Q: What does HSE06 give for a C substitutional on N in willemite-II N4Si3 (C doping level: 12.5%)?
A: The computed ε(lowest unoccupied) − ε(highest occupied) is 0.000 eV.